DFT results

When LaAuAl (P6̄m2, hexagonal) is calculated with r2SCAN meta-GGA, the Al 3p electron count per atom (filled states) is 2.3 and the Al 3p-band center vs. E_F (occupied states) is -2.02 eV.